Calculated properties

Task: estimate the HSE06 result for a (110)-oriented film of LaCN₂F (about 13 Å thick (on the ordered crystal's own axes), with Cl for the outermost F).
Answer: E_vac − E_VBM 6.9 eV

Task: estimate the optB88-vdW result for BaSeAsPO₈ (Cm) (remark: doubtful: it includes the strain energy of another functional's geometry).
Answer: formation enthalpy -1.9 eV/atom

Task: estimate the r²SCAN result for the (112̄0) surface of SrRh₂O₆ (P3̄1m) (10.4 Å film).
Answer: E_surf 1.0 J/m^2

Q: What does HSE06 give for S substituting for C in Sc3CP (Cmcm) (1 in 6) (remark: doubtful: the average over energy may be far from the value at the Fermi level itself, and can even change the other way)?
A: The density of states within about 0.4 eV of the Fermi energy is 0.493 states/eV per atom.

Task: estimate the LDA result for neutral interstitial hydrogen in AgHS (C2/m) (24-atom cell, from the pure elements) (remark: doubtful: it includes the strain energy of another functional's geometry).
Answer: E_f 1.0 eV

Task: estimate the PBEsol result for a scandium atom occupying a lead lattice site in pyrite-type plumbic oxide (1 in 8).
Answer: net spin magnetic moment per cell 1.031 Bohr magnetons and maximum spin magnetic moment on a single atom 0.115 Bohr magnetons

Task: estimate the r2SCAN+rVV10 result for the (110) surface of TiTaWRu (P4mm) (17.7 Å film).
Answer: vacuum work function 4.7 eV

Task: estimate the HSE06 result for a silicon atom occupying an aluminum lattice site (site 2 of 7) in Al₇P₃As₄ (R3m) (1 in 21) (remark: doubtful: it includes the strain energy of another functional's geometry).
Answer: substitution energy E_sub 2.4 eV

Q: What does PBEsol give for the (101) surface of AgCu₂Al₂ (P4/mbm) (10.3 Å film)?
A: The density of states within about 0.2 eV of the Fermi energy is 0.321 states/eV per atom.

Q: What does HSE06 give for a neutral H interstitial in BaRh2Zn (R3m) (32-atom cell, from the pure elements) (remark: doubtful: it includes the strain energy of another functional's geometry)?
A: The E_f is -0.6 eV.

Task: estimate the r²SCAN result for a gallium atom occupying a silicon lattice site (next to 4 Ge, 1 Mo, 1 Si and 4 W) in ordered W₀.₅Mo₀.₅Ge₀.₅Si₁.₅ (P4mm) (1 in 12).
Answer: lattice parameter a 3.237 Å, cell parameter along the c axis 7.969 Å, mean distance between the dopant and its 10 nearest neighbours 2.678 Å and change in cell volume per atom 0.696 %

Task: estimate the r²SCAN result for a cadmium atom occupying a zinc lattice site (site 3 of 5) in Ba₂AgZn₇ (P4̄m2) (1 in 28).
Answer: substitution energy E_sub -0.1 eV